MN15-L predicts that HfSi3C4 [Amm2] has an effective mass of electrons of 0.41 m_e.

vdW-DF-cx predicts that Cd6S5Se [P31m] has an effective mass of electrons of 0.11 m_e.

DFT-LDA gives Zn₂SiO₄-II (ε_[001] = -1%, uniaxial) an effective mass of electrons of 0.34 m_e.

DFT-LDA predicts that HfTiSnS₆ [P3m1, no. 156] has an effective mass of electrons of 0.78 m_e.

TASK gives cinnabar-type HgSe (keeping the HgS lattice) an effective mass of electrons of 0.36 m_e. Measurements on unstrained HgSe (zinc blende, F-43m) find an electron mass of 0.03 m_e.

r²SCAN predicts that MgSnO2 [Pmmn] has an effective mass of electrons of 0.51 m_e.

GGA-PBEsol gives LuGa₂Al₄P₇ [Imm2, no. 44] (at 0.5 GPa) an effective mass of electrons of 2.11 m_e.

GGA-PBEsol predicts that Mg₂Cd₅Te₇ [R3m, no. 160] (biaxial ε_∥ = +2.25%, (0001) plane) has an effective mass of electrons of 0.08 m_e.

HSE predicts that Li₂MgSiS₄ [I4̄, no. 82] (biaxial ε_∥ = -2%, (001) plane) has an effective mass of electrons of 0.47 m_e.

GGA-PBEsol gives BeMg2SSe2 [Imm2] an effective mass of electrons of 0.24 m_e.

GGA-PBEsol gives BaSrZr₂O₆ [Pmm2, no. 25] an effective mass of electrons of 0.56 m_e.

HSE gives ilmenite-type ZnSiO₃ (ε_[0001] = +3.6%, uniaxial) an effective mass of electrons of 0.36 m_e.